{"formula": "(0001) face of AlN with three quarters of its outermost aluminum atoms bound to NH2 and the remainder to NH3", "case": "surface N atom (bonded to 3 H and Al; donating 3 H bonds to N; level with the surface's top heavy atom; one of 3 alike)", "xc": "r2SCAN ΔSCF on r2SCAN+rVV10 geometries", "remark": "its lab check passed, but had no case like this; the slab has an unscreened polarization field", "N 1s core-electron binding energy (CEBE) relative to vacuum after calibration to a single measured line [eV]": 403.39, "screening component of the substrate-referenced nitrogen 1s binding-energy shift [eV]": 1.21}
{"formula": "pristine TiN(100)", "case": "N atom (bonded to 2 C and Hf, and to Ti of the surface; N-C 1.47 Å, N-Hf 2.16 Å, N-surface Ti 2.29 Å) of intact adsorbed HfCp(NMe2)3, surface coverage 0.86 nm⁻²", "xc": "RPBE ΔSCF on r2SCAN+rVV10 geometries", "remark": "its lab check passed, but had no case like this; the hole is probably overscreened in this small cell", "N 1s core-electron binding energy (CEBE) from E_F on a scale anchored to one measured line [eV]": 399.48, "N 1s binding energy shift relative to the substrate peak [eV]": 2.26}
{"formula": "(101) face of alpha-cristobalite SiO2 carrying 4.9 hydroxyls per square nanometre as single silanols", "case": "N atom (in C4H12NOSi; bonded to 2 C and Si; accepting an H bond from O) of the adsorbed product of the step O-SiH2(NEt2)* + N2O → O-SiH(NEt2)(OH)* + N2 (earlier: SiH2(NEt2)2 binds at O-H and loses NEt2 as HNEt2), surface coverage 0.61 nm⁻²", "xc": "r2SCAN ΔSCF on r2SCAN+rVV10 geometries", "remark": "its lab check passed, but had no case like this; the product may have lower forms", "N 1s XPS binding energy referred to the vacuum level of the surface before adsorption and calibrated to a single measured peak [eV]": 403.99}
{"formula": "clean α-Al2O3(0001)", "case": "N atom (bonded to 2 H and N, and to Al of the surface) of intact adsorbed N2H4, surface coverage 0.73 nm⁻²", "xc": "PBEsol ΔSCF on r2SCAN+rVV10 geometries", "N 1s XPS binding energy referred to the vacuum level of the surface before adsorption and calibrated to a single measured peak [eV]": 407.19}
{"formula": "NH2- and NH-covered beta-phase Si3N4(0001) (6.0 and 6.0 per nm², respectively)", "case": "surface N atom (bonded to H and Si, and to Si of the adsorbate; accepting an H bond from N, donating an H bond to N; 0.1 Å above the adsorbate-free surface's top heavy atom) beside the adsorbed product of the step N-H* + SiMe2(NMe2)2 → N-SiMe(NMe2)2* + CH4, surface coverage 0.67 nm⁻²", "xc": "r2SCAN ΔSCF on r2SCAN+rVV10 geometries", "remark": "its lab check passed, but had no case like this; the product may have lower forms", "N 1s XPS binding energy referred to the vacuum level of the surface before adsorption and calibrated to a single measured peak [eV]": 401.25, "N 1s binding energy shift relative to the substrate peak [eV]": 0.83, "N 1s XPS shift due to initial-state effects, measured from the substrate's own peak [eV]": 0.45, "screening component of the substrate-referenced nitrogen 1s binding-energy shift [eV]": 0.38}
{"formula": "bare β-Mo2N(001)", "case": "surface N atom (bonded to 5 Mo; level with the surface's top heavy atom; one of 8 alike)", "xc": "PBEsol ΔSCF on r2SCAN+rVV10 geometries", "remark": "its lab check passed, but had no case like this", "N 1s core-electron binding energy (CEBE) from E_F on a scale anchored to one measured line [eV]": 398.04, "N 1s binding energy shift relative to the substrate peak [eV]": -0.37}
{"formula": "gaseous tris(dimethylamino)(methyl)silane (SiMe(NMe2)3)", "case": "N atom (bonded to 2 C and Si; one of 3 alike), one molecule in free space", "xc": "HSE06 ΔSCF on r2SCAN+rVV10 geometries", "N 1s core-electron binding energy (CEBE) relative to vacuum after calibration to a single measured line [eV]": 403.65, "ΔE_B(N 1s) relative to N bound to 3 H in NH3(g) [eV]": -1.87}
{"formula": "Mo(110), with half a layer of O in threefold hollows (2×1)", "case": "N atom (bonded to 2 C and Hf, and to 2 Mo of the surface) of intact adsorbed Hf(NMe2)4, coverage 0.89 per nm²", "xc": "RPBE ΔSCF on r2SCAN+rVV10 geometries", "remark": "its lab check passed, but had no case like this; partly dissociated, with a bond stretched by over 18%; at best metastable, as a reacted form is lower", "N 1s core-electron binding energy (CEBE) from E_F on a scale anchored to one measured line [eV]": 398.46}
{"formula": "bare m-ZrO2(-111) surface", "case": "N atom (bonded to 2 C and Hf) of intact adsorbed HfCp(NMe2)3, surface coverage 0.75 nm⁻²", "xc": "r2SCAN ΔSCF on r2SCAN+rVV10 geometries", "remark": "its lab check passed, but had no case like this", "N 1s XPS binding energy referred to the vacuum level of the surface before adsorption and calibrated to a single measured peak [eV]": 402.50}
{"formula": "Ru(0001)-(2×2) with 0.25 ML of O in hcp sites", "case": "N atom (in C6H14NSi; bonded to 2 C and Si) of reacted SiH3(NiPr2) (split into C6H14NSi (on O and Ru) and 3 × H (on Ru)), surface coverage 0.99 nm⁻²", "xc": "r2SCAN ΔSCF on r2SCAN+rVV10 geometries", "remark": "its lab check passed, but had no case like this; other products may be lower", "N 1s core-electron binding energy (CEBE) from E_F on a scale anchored to one measured line [eV]": 397.60}
{"formula": "Cu(111) (clean surface)", "case": "N atom (bonded to 3 Cu of the surface) of adsorbed atomic N, surface coverage 1.14 nm⁻²", "xc": "RPBE ΔSCF on r2SCAN+rVV10 geometries", "N 1s core-electron binding energy (CEBE) from E_F on a scale anchored to one measured line [eV]": 395.77}
{"formula": "TiN(001)/a-Al2O3/TiN(001) MIM structure with 5.2 added oxygen atoms per nm²", "case": "N atom (bonded to 5 Ti at 2.09 to 2.26 Å and 1 Al at 2.11 Å; in the electrode's outer plane) in a stack", "xc": "r2SCAN ΔSCF", "remark": "atoms' shifts narrowly missed their lab check; one small model of the interface; the stack has a lower, rebuilt form", "BE(N 1s) from the Fermi level after calibration against a single measured line [eV]": 396.58, "relative N 1s binding energy (mean line inside the electrode set to zero) [eV]": -0.71}
{"formula": "amorphous InGaZnO4 with 6.9 OH per nm²", "case": "N atom (bonded to 2 C and Si) of intact adsorbed SiH(NMe2)3, coverage 0.86 per nm²", "xc": "r2SCAN ΔSCF on r2SCAN+rVV10 geometries", "remark": "its lab check passed, but had no case like this; one small patch, and a learned potential made the glass; the surface is metastable, as it has a lower form; at best metastable, as a reacted form is lower", "N 1s XPS binding energy referred to the vacuum level of the surface before adsorption and calibrated to a single measured peak [eV]": 402.72}
{"formula": "hydroxylated monoclinic HfO2(-111), with 2.3 terminal OH and 2.3 bridging OH per nm²", "case": "N atom (bonded to N and O) of intact adsorbed N2O, coverage 0.76 per nm²", "xc": "r2SCAN ΔSCF on r2SCAN+rVV10 geometries", "remark": "its lab check passed, but had no case like this; less sure, as electrons probably drifted into a level that the hole pulls down", "N 1s XPS binding energy referred to the vacuum level of the surface before adsorption and calibrated to a single measured peak [eV]": 411.01}
{"formula": "bare MgO(100)", "case": "N atom (bonded to 2 C and Ti) of intact adsorbed Ti(NMe2)4, coverage 0.71 per nm²", "xc": "HSE06 ΔSCF on r2SCAN+rVV10 geometries", "remark": "its lab check passed, but had no case like this", "N 1s XPS binding energy referred to the vacuum level of the surface before adsorption and calibrated to a single measured peak [eV]": 402.11}
{"formula": "Ir(111) (clean surface)", "case": "N atom (bonded to 2 C and Ta, and to Ir of the surface; one of 3 alike) of intact adsorbed Ta(NMe2)5, surface coverage 0.98 nm⁻²", "xc": "PBEsol ΔSCF on r2SCAN+rVV10 geometries", "remark": "its lab check passed, but had no case like this; partly dissociated, with a bond stretched by over 18%", "N 1s core-electron binding energy (CEBE) from E_F on a scale anchored to one measured line [eV]": 398.71}
{"formula": "amorphous HfO2 film with TiN(001) top and bottom electrodes", "case": "mean line of the regular N atoms inside the electrode in a stack", "xc": "r2SCAN ΔSCF", "remark": "one small model of the interface; the stack has a lower, rebuilt form", "BE(N 1s) from the Fermi level after calibration against a single measured line [eV]": 397.13}
{"formula": "gaseous N,N'-dimethylacetamidine (HMe-amd)", "case": "N atom (bonded to H and 2 C), one molecule in free space", "xc": "RPBE ΔSCF on r2SCAN+rVV10 geometries", "N 1s core-electron binding energy (CEBE) relative to vacuum after calibration to a single measured line [eV]": 405.06, "ΔE_B(N 1s) relative to N bound to 3 H in NH3(g) [eV]": -0.46}
{"formula": "clean CoSi2(111) surface with Si–Co–Si trilayer termination", "case": "N atom (bonded to 2 C and Zr, and to Si of the surface; one of 3 alike) of intact adsorbed Zr(NMe2)4, surface coverage 0.91 nm⁻²", "xc": "r2SCAN ΔSCF on r2SCAN+rVV10 geometries", "remark": "its lab check passed, but had no case like this", "N 1s core-electron binding energy (CEBE) from E_F on a scale anchored to one measured line [eV]": 398.86}
{"formula": "clean C54 TiSi2(001) surface", "case": "N atom (in C2H6N; bonded to 2 C, and to Ti of the surface) of reacted Ta(NMe2)5 (split into C8H24N4Ta (on Si and Ti) and C2H6N (on Ti)), surface coverage 0.64 nm⁻²", "xc": "r2SCAN ΔSCF on r2SCAN+rVV10 geometries", "remark": "its lab check passed, but had no case like this; the thin slab distorts; the surface is metastable, as it has a lower form; other products may be lower", "N 1s core-electron binding energy (CEBE) from E_F on a scale anchored to one measured line [eV]": 397.64}
{"formula": "monoclinic HfO2(001) slab confined between the (001) faces of two TaN electrodes", "case": "N atom (bonded to 5 Ta at 2.03 to 2.15 Å; 4.3 Å into the electrode from the electrode's outer plane) in a stack", "xc": "PBEsol ΔSCF on r2SCAN geometries", "remark": "atoms' shifts narrowly missed their lab check; one small model of the interface; the stack has a lower, rebuilt form", "BE(N 1s) from the Fermi level after calibration against a single measured line [eV]": 397.71, "relative N 1s binding energy (mean line inside the electrode set to zero) [eV]": -0.30, "initial-state contribution to the N 1s core-level shift relative to the mean line inside the electrode [eV]": -0.55, "core-hole screening contribution to the N 1s binding energy shift from the average line position inside the electrode [eV]": 0.25}
{"formula": "clean Si(100)-p(2×2) with buckled dimers", "case": "N atom (in C2H6N; bonded to 2 C, and to Si of the surface) of reacted SiH(NMe2)3 (split into C4H13N2Si (on Si) and C2H6N (on Si)), surface coverage 0.85 nm⁻²", "xc": "PBEsol ΔSCF on r2SCAN+rVV10 geometries", "remark": "its lab check passed, but had no case like this; other products may be lower", "N 1s XPS binding energy referred to the vacuum level of the surface before adsorption and calibrated to a single measured peak [eV]": 403.44}
{"formula": "bare cubic TaN(100), distorted", "case": "surface N atom (bonded to 5 Ta, and to Hf of the adsorbate; 0.5 Å below the adsorbate-free surface's top heavy atom) beside intact adsorbed HfCl4, coverage 0.65 per nm²", "xc": "r2SCAN ΔSCF on r2SCAN+rVV10 geometries", "remark": "its lab check passed, but had no case like this; the thin slab distorts; the surface is metastable, as it has a lower form; the slab is probably too thin, so it may be 0.4 eV off", "N 1s core-electron binding energy (CEBE) from E_F on a scale anchored to one measured line [eV]": 398.31, "N 1s binding energy shift relative to the substrate peak [eV]": -0.11, "N 1s XPS shift due to initial-state effects, measured from the substrate's own peak [eV]": -0.18, "screening component of the substrate-referenced nitrogen 1s binding-energy shift [eV]": 0.07}
{"formula": "bare NiAl(110)", "case": "N atom (bonded to 3 C, and to Al of the surface) of intact adsorbed NMe3, coverage 1.08 per nm²", "xc": "PBEsol ΔSCF on r2SCAN+rVV10 geometries", "remark": "its lab check passed, but had no case like this; the hole is probably overscreened in this small cell", "N 1s core-electron binding energy (CEBE) from E_F on a scale anchored to one measured line [eV]": 400.56}
{"formula": "pristine GaN(10-10)", "case": "surface N atom (bonded to 3 Ga, and to Mo of the adsorbate; 0.1 Å above the adsorbate-free surface's top heavy atom; one of 2 alike) beside the adsorbed product of the step MoO2Cl2 → MoO2Cl* + Cl*, surface coverage 1.01 nm⁻²", "xc": "r2SCAN ΔSCF on r2SCAN+rVV10 geometries", "remark": "its lab check passed, but had no case like this; the product may have lower forms", "N 1s XPS binding energy referred to the vacuum level of the surface before adsorption and calibrated to a single measured peak [eV]": 402.02, "N 1s binding energy shift relative to the substrate peak [eV]": 0.23, "N 1s XPS shift due to initial-state effects, measured from the substrate's own peak [eV]": 0.37, "screening component of the substrate-referenced nitrogen 1s binding-energy shift [eV]": -0.14}